Task: estimate the TASK result for a Si vacancy with added H near the interface of SiO2 on Si(001) (model 3) (3.4 Å on the silicon side of interface no. 1) (remark: one site in one model; shallow levels aren't counted; includes a wider rearrangement of the stack).
Answer: most stable defect charge state with the Fermi energy at the top of the silicon valence band 0.00 e and equilibrium charge state at EF = EC in Si -1 e

Q: What does r2SCAN give for H interstitial near the interfaces of HfO₂ on SiO₂ on Si(001) (0.2 Å into Si from interface 1, upper Si(001)/SiO₂ interface, 2 Si bonds at q = +1, 1 Si bonds at q = -1) (remark: one site in one model; shallow levels aren't counted)?
A: The most stable defect charge state with the Fermi energy at the top of the silicon valence band is 1 e and the equilibrium charge state at EF = EC in Si is -1 e.

Task: estimate the HISS result for near-interfacial nitrogen vacancy in the Si₃N₄/Si(001) system (site in the amorphous Si₃N₄ film, 3.3 Å off interface 2, CN = 3 (Si)) (remark: one site in one model; shallow levels aren't counted).
Answer: most stable defect charge state with the Fermi energy at the top of the silicon valence band 0.00 e and equilibrium charge state at EF = EC in Si -1 e

Task: estimate the HISS result for interstitial H near the Si₄O₅N₂/Si(001) interface (0.9 Å into the Si from interface 1, bonded to 1 N at charge +1, bonded to 1 Si at charge -1) (remark: one site in one model; shallow levels aren't counted; its depth differs with its charge).
Answer: most stable defect charge state with the Fermi energy at the top of the silicon valence band 1 e and equilibrium charge state at EF = EC in Si -1 e